Calculated properties

When Rb2BaFeCrO8 in R3m is calculated with r2SCAN, calibrated, the δIS(⁵⁷Fe) is -1.02 mm/s.